Calculated properties

PBEsol ΔSCF on r2SCAN+rVV10 geometries predicts that a W atom (in Cl4W; bonded to 4 Cl, and to N and Ti of the surface) of reacted WCl6 (split into Cl4W (on N and Ti) and 2 × Cl (on Ti)) on bare TiN(100) (coverage 0.86 per nm²) (remark: not checked against measurements; other products may be lower; less sure for a transition metal in a compound) has a core-level W 4f7/2 binding-energy shift (relative to W bonded to 6 Cl in gaseous WCl6, after adding the adsorbate-free surface's work function) of -7.82 eV.
PBEsol ΔSCF on r2SCAN+rVV10 geometries predicts that a W atom (in Cl4W; bonded to 4 Cl, and to 2 Ir of the surface) of the adsorbed product of the step WCl5 → WCl4* + Cl* on bare Ir(111) (coverage 0.98 per nm²) (remark: not checked against measurements; the product may have lower forms; about the mean of a spin-split line; less sure for a transition metal in a compound) has a core-level W 4f7/2 binding-energy shift (relative to W bonded to 6 F in gaseous WF6, after adding the adsorbate-free surface's work function) of -7.15 eV.
all-electron r2SCAN ΔSCF on r2SCAN+rVV10 geometries predicts that a W atom (bonded to O and 4 F) of gaseous tetrafluorooxotungsten (WOF4) (isolated molecule) (remark: its lab check passed, but lacked some of these elements; less sure for a transition metal in a compound) has a core-level W 4f7/2 binding-energy shift (relative to W bonded to 6 F in gaseous WF6) of -1.13 eV.
RPBE ΔSCF on r2SCAN+rVV10 geometries predicts that a W atom (in F4W; bonded to 4 F, and to Rh of the surface) of the adsorbed product of the step WF5* → WF4* + F* (earlier: WF6 dissociates at its bond to F) on bare Rh(111) (coverage 1.01 per nm²) (remark: not checked against measurements; the product may have lower forms; less sure for a transition metal in a compound) has a core-level W 4f7/2 binding-energy shift (relative to W bonded to 6 F in gaseous WF6, after adding the adsorbate-free surface's work function) of -6.24 eV.
PBEsol ΔSCF on r2SCAN+rVV10 geometries gives a W atom (bonded to 5 Cl, and to 4 Co of the surface) of intact adsorbed WCl5 on bare Co(0001) (coverage 1.19 per nm²) (remark: not checked against measurements; about the mean of a spin-split line; less sure for a transition metal in a compound) a core-level W 4f7/2 binding-energy shift (relative to W bonded to 6 F in gaseous WF6, after adding the adsorbate-free surface's work function) of -7.90 eV.
r2SCAN ΔSCF on r2SCAN+rVV10 geometries gives a W atom (in F4H3N2W; bonded to 4 F and 2 N, and to O of the surface) of the adsorbed product of the step O-WF5* + N2H4 → O-WF4(NHNH2)* + HF (earlier: WF6 binds at O-H and loses F as HF) on α-cristobalite SiO2(101) with 4.9 single silanols per nm² (coverage 0.61 per nm²) (remark: not checked against measurements; the product may have lower forms; less sure, as electrons probably drifted into a level that the hole pulls down; less sure for a transition metal in a compound) a core-level W 4f7/2 binding-energy shift (relative to W bonded to 6 F in gaseous WF6) of -3.35 eV and a final-state (screening) part of the W 4f7/2 shift (relative to W bonded to 6 F in gaseous WF6) of -1.48 eV.
PBEsol ΔSCF on r2SCAN+rVV10 geometries predicts that a W atom (in F3W; bonded to 3 F, and to 3 N of the surface) of the adsorbed product of the step WF5* → WF4* + F* (earlier: WF6 dissociates at its bond to F) on pristine β-Si₃N₄(0001) (surface concentration Γ = 0.67 nm⁻²) (remark: not checked against measurements; the surface is metastable, as it has a lower form; the product may have lower forms; less sure, as electrons probably drifted into a level that the hole pulls down; less sure for a transition metal in a compound) has a core-level W 4f7/2 binding-energy shift (relative to W bonded to 6 F in gaseous WF6) of -4.73 eV.